DFT results

| Formula | Space group | System | Functional | Remark | Result |
|---|---|---|---|---|---|
| bare Ti(0001) | - | O atom (bonded to 3 Ti of the surface; one of 2 alike) of reacted RuO4 (split into ORu (on Ti) and 3 × O (on Ti)), coverage 0.84 per nm² | RPBE ΔSCF on r2SCAN+rVV10 geometries | not checked against measurements; other products may be lower | core-level O 1s binding-energy shift (relative to O bonded to Ru in gaseous RuO4, after adding the adsorbate-free surface's work function) -4.44 eV |
| nitrided SiO2 on Si0.75Ge0.25(110) coherently strained to Si | - | O atom (bonded to 2 Si at 1.60 to 1.66 Å with an angle of 157°; 3.1 Å from the defect's centre; 0.7 Å into the amorphous SiO2 from the interface) at a Si dangling bond (backed by two Si and one Ge) (charge -1; 0.3 Å into the Si0.75Ge0.25 from the interface) in a stack | PBEsol ΔSCF on HSE06 geometries | atoms' shifts narrowly missed their lab check; one small model of the interface | core-level O 1s binding-energy shift (relative to the same atom without the defect) -0.48 eV; initial-state part of the O 1s shift (relative to the same atom without the defect) -0.48 eV; final-state (screening) part of the O 1s shift (relative to the same atom without the defect) 0.00 eV |
| bilayer of a-Al2O3 on top of a-InGaZnO4 | - | O atom (bonded to 1 Zn at 1.93 Å, 2 Ga at 1.99 to 2.10 Å and 1 In at 2.14 Å; 2.4 Å from the defect's centre; 3.9 Å into the amorphous InGaZnO4 from the interface) at an O vacancy (charge 0; 3.9 Å into the amorphous InGaZnO4 from the interface) in a stack | HSE06 ΔSCF | atoms' shifts narrowly missed their lab check; one small model of the interface; includes a wider rearrangement of the stack | core-level O 1s binding-energy shift (relative to the same atom without the defect) -0.31 eV |
| bilayer of a-Hf0.5Zr0.5O2 on top of a-SiO2 | - | O atom (bonded to 1 Si at 1.65 Å and 2 Hf at 2.09 to 2.58 Å; 3.5 Å from the defect's centre; 0.9 Å into the amorphous SiO2 from the interface) at interstitial H (charge +1; 2.0 Å into the amorphous SiO2 from the interface) in a stack | HSE06 ΔSCF | atoms' shifts narrowly missed their lab check; one small model of the interface; includes this model's interface dipole; not converged with the cell's size | core-level O 1s binding-energy shift (relative to the mean line inside the amorphous Hf0.5Zr0.5O2 without the defect) 1.22 eV |
| amorphous ZrO2 on amorphous Al2O3 | - | O atom (bonded to 3 Al at 1.74 to 1.85 Å; 2.4 Å from the defect's centre; 3.0 Å into the amorphous Al2O3 from the interface) at an O vacancy (charge 0; 2.0 Å into the amorphous Al2O3 from the interface) in a stack | HSE06 ΔSCF | atoms' shifts narrowly missed their lab check; one small model of the interface | core-level O 1s binding-energy shift (relative to the same atom without the defect) 0.27 eV |
| nitrided SiO2 on the (11-20) face of 4H-SiC | - | O atom (bonded to 1 C at 1.41 Å and 1 Si at 1.64 Å with an angle of 133°; bonded to the added C; 0.3 Å into the amorphous SiO2 from the interface) at C on Si's site (charge 0; 0.9 Å into the 4H-SiC from the interface) in a stack | r2SCAN ΔSCF on HSE06 geometries | atoms' shifts narrowly missed their lab check; one small model of the interface | core-level O 1s binding-energy shift (relative to the same atom without the defect) 0.16 eV |
| monoclinic HfO2 | P21/c | C on O's site next to Ti on Hf's site, charge +2, on the O site with 3 Hf at 2.04 to 2.14 Å, atom: O with 1 C at 1.50 Å, 2 Hf at 2.18 to 2.19 Å and 1 Ti at 2.32 Å, 1.5 Å from the defect | PBEsol ΔSCF on r2SCAN geometries | such values missed their lab check | core-level O 1s binding-energy shift (relative to the same site in the perfect crystal) 1.79 eV; core-level O 1s binding-energy shift (relative to the mean over O's sites in the perfect crystal) 1.56 eV |
| TiO2(001) (anatase, hydroxylated, terminal OH at 4.7 nm⁻²) | - | O atom (in C9H21O6Ti; bonded to C and Ti; accepting an H bond from O; one of 3 alike) of the adsorbed product of the step O-Ti(OiPr)3* + O3 → O-Ti(OiPr)2(OCMe2-OOOH)* (earlier: Ti(OiPr)4 binds at O-H and loses OiPr as iPrOH), adsorbed at an areal density of 0.78/nm² | PBEsol ΔSCF on r2SCAN+rVV10 geometries | not checked against measurements; the real surface's full reconstruction is left out; the product may have lower forms | core-level O 1s binding-energy shift (relative to O bonded to C and Ti in gaseous Ti(OiPr)4) -0.08 eV |
| clean bixbyite Y2O3(111) surface | - | O atom (in C5H7O2; bonded to C, and to 2 Y of the surface) of reacted acetylacetone (enol) (split into C5H7O2 (on Y) and H (on O)), adsorbed at an areal density of 0.52/nm² | r2SCAN ΔSCF on r2SCAN+rVV10 geometries | not checked against measurements; other products may be lower | core-level O 1s binding-energy shift (relative to O bonded to C in gaseous Hacac) -0.61 eV; initial-state part of the O 1s shift (relative to O bonded to C in gaseous Hacac) 0.76 eV; final-state (screening) part of the O 1s shift (relative to O bonded to C in gaseous Hacac) -1.37 eV |
| amorphous Al2O3 on amorphous InGaZn4O7 | - | added O atom (bonded to 3 In at 2.06 to 2.17 Å; 2.5 Å into the amorphous InGaZn4O7 from the interface) at interstitial O (charge 0; 2.5 Å into the amorphous InGaZn4O7 from the interface) in a stack | HSE06 ΔSCF | atoms' shifts narrowly missed their lab check; one small model of the interface; includes a wider rearrangement of the stack; atoms move off their sites | core-level O 1s binding-energy shift (relative to the mean line inside the amorphous InGaZn4O7 without the defect) -0.58 eV |
| α-cristobalite SiO2(101) surface with 4.9 single silanol groups per nm² | - | O atom (in C4H12NO3Si; bonded to H and O; donating an H bond to O) of the adsorbed product of the step O-SiH2(NEt2)* + O3 → O-SiH2(NEtCHMe-OOOH)* (earlier: SiH2(NEt2)2 binds at O-H and loses NEt2 as HNEt2), adsorbed at an areal density of 0.61/nm² | r2SCAN ΔSCF on r2SCAN+rVV10 geometries | not checked against measurements; the product may have lower forms; less sure, as electrons probably drifted into a level that the hole pulls down | core-level O 1s binding-energy shift (relative to O bonded to O in gaseous O3) -2.35 eV; final-state (screening) part of the O 1s shift (relative to O bonded to O in gaseous O3) -1.45 eV |
| pristine palladium (111) substrate | - | O atom (bonded to H and C, and to Pd of the surface) of intact adsorbed EtOH, adsorbed at an areal density of 0.95/nm² | RPBE ΔSCF on r2SCAN+rVV10 geometries | not checked against measurements | core-level O 1s binding-energy shift (relative to O bonded to H and C in gaseous EtOH, after adding the adsorbate-free surface's work function) -1.33 eV |